r2SCAN run on FrSbO5H4 [P-1] finished: hole mass (at 14° from the normal to the ab plane) = 11 m_e, hole mass (at 7° from [110]) = 18 m_e
r2SCAN run on K2Li4SbAs [Pmm2] finished: hole mass (along a) = 0.20 m_e, hole mass (along b) = 0.96 m_e, hole mass (along c) = 12 m_e
r2SCAN run on Zn2LiRbO3 [P4_2/mnm] finished: hole mass (in the ab plane) = 3.4 m_e, hole mass (along c) = 5.2 m_e
r2SCAN+U run on NiHo2B4O10 [P2_1/c] finished: hole mass (at 2° from [101]) = 3.9 m_e, hole mass (along b) = 6.1 m_e, hole mass (at 23° from a) = 10 m_e